{"formula": "monoclinic (P21/c) HfO2 with Co on 9.38% of the cation sites and compensating vacancies on 4.69% of the O sites", "case": "stress-free, one quasi-random Hf29Co3O61 cell", "xc": "HSE06 on r²SCAN+rVV10 geometries", "remark": "not checked against measurements", "HOMO offset relative to the polar orthorhombic Pca2_1 phase, with levels aligned at the anions [eV]": -0.22, "CBM relative to the polar Pca21 phase's CBM, anion-aligned [eV]": 0.24}
{"formula": "free-standing α-Ga2O3(01-12) slab (corundum, R-3c) with 8 cation layers", "case": "planes indexed using lattice constants 5.0, 5.0, 13.4 Å, after adsorption of 3 H2O on each face of the 27 Å² cell", "xc": "r²SCAN+rVV10", "remark": "not checked against measurements; some molecules are loosely bound and turn easily; sensitive to the arrangement of H", "vacuum-level difference ΔE_vac between the two sides (absolute value) [eV]": 0.01, "ionisation energy minus that of the adsorbate-free film (taken from the bulk valence band edge, mean of both sides) [eV]": 1.01}
{"formula": "bare (0001) surface of α-Al2O3", "case": "C atom (bonded to H and 2 C) of intact adsorbed thiophene, adsorbed at an areal density of 0.73/nm²", "xc": "HSE06 ΔSCF on r²SCAN+rVV10 geometries", "remark": "its lab check passed, but had no case like this", "EB(C 1s) (adsorbate-free surface E_vac = 0, calibrated to one experimental line) [eV]": 290.60}
{"formula": "Se–Te pair (neutral atoms, isolated)", "case": "lowest electronic state found, head-on collision, vs. center-of-mass energy", "xc": "scalar-relativistic ωB97M-V", "remark": "not checked against measurements", "internuclear separation at closest approach for E = 1000 eV [Å]": 0.673, "internuclear separation at closest approach for E = 3000 eV [Å]": 0.4742}
{"formula": "amorphous indium-gallium oxide (3:1 In:Ga)", "case": "In atom (bonded to 6 O; 3.88 Å from the defect) at an O vacancy (charge +2; the missing O was bonded to 4 In and 1 Ga; nearest metals Ga at 2.2 Å, In at 2.2 Å, In at 2.4 Å, In at 2.5 Å and In at 2.6 Å)", "xc": "HSE06 on r²SCAN geometries", "remark": "such values missed their lab check, which had only other elements; a learned potential made the glass; includes a lasting rearrangement of the glass", "C_Q(¹¹⁵In) [MHz]": 241}
{"formula": "first transition state for hydrolysis of the Si-Ge bond of the SiGe cluster model SiH3-GeH3 in aqueous solution", "case": "3 further explicit waters, in pure water, direct path with no adduct; at this point: Si-O forms, Si-Ge breaks and 2 H transfers", "xc": "B3LYP-D4/C-PCM", "Si-Ge bond distance (bond to the leaving group) [Å]": 2.828, "magnitude of the unstable-mode frequency [cm-1]": 390, "internuclear distance of the nascent Si–O bond [Å]": 1.772, "angle between the forming bond and the leaving-group bond [deg]": 172}
{"formula": "hydrogen interstitial (H_i) in a-In-Ga-Zn-O with In:Ga:Zn = 3:2:1", "case": "H in a hydroxyl, charge state q = +1, hydroxyl O attached to Ga at 1.86 Å and to In at 2.19 Å, next O 1.76 Å from this H", "xc": "r²SCAN", "remark": "a learned potential made the glass; this method's wavenumbers just missed their lab check", "O-H stretching mode frequency (harmonic) [cm-1]": 3155, "O-H bond length [Å]": 0.995, "net Bader charge of H [e]": 0.64}
{"formula": "non-polar orthorhombic (Pbcn) HfO2 with Si on 12.5% of the cation sites, with the dopants filling adjacent cation planes in turn, normal to the polar phase's a axis", "case": "relaxed lattice, Hf28Si4O64 simulation cell", "xc": "r²SCAN+rVV10", "average Bader charge of Si [e]": 3.31, "average Bader charge of Hf [e]": 2.74, "average Bader charge of O [e]": -1.40}
{"formula": "PdAl(201) slab", "sg": "P2_13", "case": "outer planes as cut: Al/Al/Al/Pd at depths of 0.0/0.4/0.7/0.9 Å", "xc": "r²SCAN+rVV10//rev-vdW-DF2", "remark": "not checked against measurements", "surface energy (at mid-range chemical potentials) [J m⁻²]": 2.0}
{"formula": "Al-terminated CsCl-type NiAl(100) with 7.6 C atoms per nm², deposited at random and annealed", "case": "average of 2 samples, 131 Å² surface supercell", "xc": "r²SCAN + Boltzmann transport", "remark": "this method missed its lab check on pure metals", "1 - p (0 for a specular surface)": 0.844, "thickness-normalized surface resistivity contribution, Δρ·t per surface, thick film [μΩ cm nm]": 9.60}
{"formula": "bixbyite In2O3", "case": "substitutional strontium on the indium site, In position of site symmetry S6, defect charge -1", "xc": "PBEsol (partly with r²SCAN force constants) + T-matrix", "remark": "not checked against measurements; the defect's scattering is probably a little low; a weak resonance can come from the cell's size", "ν_res for phonon scattering [THz]": 1.9}
{"formula": "supported Mo cluster of 3 atoms on α-SiO2(101) (cristobalite) with 4.9 single SiOH/nm²", "case": "most favorable adsorption geometry found, cluster unreacted with the surface", "xc": "r²SCAN+rVV10", "remark": "this method missed its lab check; may include a change of the surface itself; rests on an intact structure that is metastable against reacting with the surface; the flat form isn't level", "single-atom removal energy, referenced to an isolated adatom on the surface [eV]": 1.86}
{"formula": "P21/c ZrO2 with 6.25% of the cations replaced by La, charge-balanced by O vacancies at 1.56% site concentration", "case": "σ = 0, single SQS configuration, Zr30La2O63", "xc": "r²SCAN+rVV10", "remark": "not checked against measurements", "Hill bulk modulus, BH [GPa]": 150, "shear modulus G (VRH) [GPa]": 87}
{"formula": "the gas-phase dissociation Ti(tBu)Cl3⁺ → TiCl3 + tBu⁺", "xc": "ωB97M-V//ωB97X-D3(BJ)", "remark": "not checked against measurements; the ion is at best metastable", "ΔE of dissociation at 0 K [eV]": -0.09}
{"formula": "gas-phase dissociative electron attachment e⁻ + SiH2(NHMe2) → SiH(NHMe2) + H⁻", "xc": "B2GP-PLYP-D3(BJ)//ωB97X-D3(BJ)", "remark": "not checked against measurements", "0 K thermochemical limit for the reaction [eV]": 2.74}
{"formula": "gas-phase dissociation RuCpEt → RuCp + C2H5", "xc": "r²SCAN-D4//ωB97X-D3(BJ)", "remark": "not checked against measurements", "D_0 [eV]": 3.08}